DFT results

| Crystal | Space group | Functional | V/N [Å³ per atom] |
|---|---|---|---|
| MnFeRuSi | F4̄3m | r2SCAN | 12.0 |
| Cs₂LiPuBr₆ | P3̄m1 | r2SCAN+U | 36.3 |